DFT results

DFT-PBE gives NiRuHf2 (space group P4/mmm) an average DOS within approximately ±0.2 eV of the Fermi level of 0.735 states/eV per atom, a Hill shear modulus of 65.47 GPa, a VRH Young's modulus of 174.3 GPa, a C11 of 284.2 GPa, a C12 of 115.6 GPa and a C13 of 127.0 GPa.
revPBE gives ZrHfSe2Te2 (space group P2/m) an average DOS within approximately ±0.2 eV of the Fermi level of 0.201 states/eV per atom.
DFT (r2SCAN) predicts that the (111) face of Sn (space group Fm-3m) (t_film = 8.2 Å) has an average DOS within approximately ±0.2 eV of the Fermi level of 0.435 states/eV per atom.
revPBE+D3(BJ) predicts that Al2CaGe2 (space group P-3m1) has an average DOS within approximately ±0.2 eV of the Fermi level of 0.110 states/eV per atom.
DFT-PBEsol gives the (11-20) face of TiP (space group P63/mmc) (t_film = 6.9 Å) an average DOS within approximately ±0.2 eV of the Fermi level of 0.674 states/eV per atom.
DFT (r2SCAN) gives zincblende SnGe (remark: doubtful) an average DOS within approximately ±0.2 eV of the Fermi level of 0.024 states/eV per atom.
DFT (LDA) gives the (100) face of CuMgSe2 (space group Pmn21) (t_film = 8.0 Å) an average DOS within approximately ±0.2 eV of the Fermi level of 0.563 states/eV per atom.
DFT-PBEsol gives the (100) surface of rutile CrO2 (space group P42/mnm) (11.0 Å film) an average DOS within approximately ±0.2 eV of the Fermi level of 0.349 states/eV per atom and a DOS spin polarization near EF of 99.91 %.
DFT-PBE predicts that the (11-20) face of Al2EuSi2 (space group P-3m1) (t_film = 4.2 Å) (remark: doubtful) has an average DOS within approximately ±0.2 eV of the Fermi level of 0.599 states/eV per atom and a DOS spin polarization near EF of 80.68 %.
DFT-PBE predicts that the (110) face of TiZrN2 (space group P4/mmm) (t_film = 8.9 Å) has an average DOS within approximately ±0.2 eV of the Fermi level of 0.504 states/eV per atom.
DFT (LDA) gives the (001) surface of rock-salt ScP (space group Fm-3m) (10.6 Å film) an average DOS within approximately ±0.2 eV of the Fermi level of 0.141 states/eV per atom.
WC gives the (100) face of TiTaSi2 (space group Cmmm) (t_film = 8.9 Å) (remark: doubtful) an average DOS within approximately ±0.2 eV of the Fermi level of 0.763 states/eV per atom.